Be$_{17}$Hf$_{2}$ [R-3m]
functional: r2SCAN meta-GGA
lattice parameter a: 7.467 Å
c: 10.89 Å
measured: a = 7.499 Å (Th2Zn17 type)

KAuBr$_{3}$ [C2/m]
functional: r2SCAN+SOC
m$_{e}$*: 0.33 m_e

InGa$_{3}$N$_{3}$As [Cm]
functional: optB88-vdW
electronic density of states near the Fermi level (within about 0.2 eV): 0.064 states/eV per atom

(0001) Ta$_{2}$Nb$_{5}$ surface [R-3m], 6.6 Å film
functional: HSE06 hybrid DFT
electronic density of states near the Fermi level (within about 0.2 eV): 0.900 states/eV per atom

CoAl$_{6}$Si$_{2}$ [P31m], neutral $\mathrm{V_{Si}}$, 27-atom cell, from the pure elements
functional: vdW-DF2
remark: doubtful: it includes the strain energy of another functional's geometry
E$_{f}$: 0.34 eV

Ca$_{2}$Au$_{4}$Zn$_{3}$Sn [P-4m2]
functional: DFT-LDA
electronic density of states near the Fermi level (within about 0.4 eV): 0.381 states/eV per atom

(001) WTiO$_{4}$ surface [P2$_{1}$], 15.2 Å film
functional: HSE06 hybrid DFT
valence band maximum below the vacuum level: 6.20 eV

KHBrI [Pm], neutral $\mathrm{K_{i}}$, 48-atom cell, from the pure elements
functional: r2SCAN meta-GGA
remark: doubtful: it includes the strain energy of another functional's geometry
E$_{f}$: 0.44 eV

CaLa$_{2}$CrO$_{6}$ [R-3], $\mathrm{Al_{Cr}}$, 1 in 4
functional: r2SCAN meta-GGA
remark: doubtful: the cells may differ in a second way, such as a distortion that only some of them made, so their differences needn't come from the stated change
electronic density of states near the Fermi level (within about 0.4 eV): 0.191 states/eV per atom

Pt6NiZn2 [Fmmm], neutral Pt vacancy (next to 1 Ni, 8 Pt and 3 Zn), 27-atom cell, from the pure elements
functional: DFT-LDA
remark: doubtful: it includes the strain energy of another functional's geometry
E$_{f}$: 2.12 eV

HfTiVSe$_{6}$ [Cm], 2D form, 1 layer
functional: r2SCAN+D3(BJ)
electronic density of states near the Fermi level (within about 0.2 eV): 0.333 states/eV per atom
DOS spin polarization near E$_{F}$: 69.72 %
maximum local spin moment: 1.437 Bohr magnetons

Sc$_{6}$AlSn [P4/mmm], $\mathrm{Pb_{Sn}}$, 1 in 4
functional: r2SCAN+SOC
remark: doubtful: it includes the strain energy of another functional's geometry
ΔE$_{sub}$: 0.46 eV